Calculated properties

monoclinic TiZrN<sub>2</sub>O in No. 12 by MS-B86bl (remark: doubtful: it includes the strain energy of another functional's geometry) -> ΔH<sub>mix</sub> relative to Ti<sub>2</sub>N<sub>2</sub>O (C2/m) and Zr<sub>2</sub>N<sub>2</sub>O (C2/m) -36.93 meV per atom